DFT results

Q: What does HSE06 with spin-orbit coupling give for CsInBr<sub>4</sub> (I-4, tetragonal)?
A: The spin splitting at the conduction edge in HSE06 is 0.000 meV, the Rashba coefficient of the conduction edge in HSE06 is 0.02 eV Å, the valley splitting of the valence edge in HSE06 is 0.000 meV and the excess of the least direct gap over the band gap with spin-orbit coupling in HSE06 is 0.00 eV.